diffusion of the pair of substitutional S and a vacancy on Ni sites along the Σ5 (310)[001] symmetric tilt grain boundary in CsCl-type NiAl by RPBE (remark: not checked against measurements) => energy of the defect at the boundary minus that of the same defect in bulk NiAl -1.95 eV